According to DFT (r2SCAN), Cu1 Er1 Sc1 Zn1 (P4/nmm) (remark: 4f moments left out) has a net spin moment of 0.00 μ_B/atom.
According to vdW-DF-cx, Ca2 N2 Pa1 (P-3m1) has a net spin moment of 0.00 μ_B/atom.